Computed values

Compound & Space group & Theory & Compression modulus [GPa] \\
\hline
orthorhombic Co2Ti2ZrSi3 & Cmcm & MACE-MPA-0 (machine-learned potential) & 167 \\
Ta8V8Fe5Co3 & P422 & MACE-MPA-0 (machine-learned potential) & 173 \\
monoclinic TaHf5C6 & C2/m & PET-OMAD-S (machine-learned potential) & 243 \\
tetragonal Co3Ir2 & I4/mmm & PET-OMat-S (machine-learned potential) & 223 \\